CuInIrY (space group F-43m) was studied in r2SCAN, where its crystal density equals 10.41 g/cm³, its decomposition energy (negative if stable) equals 172 meV/atom, its cohesive energy equals 4.81 eV atom⁻¹ and its DOS(E_F) equals 0.58 per eV per atom.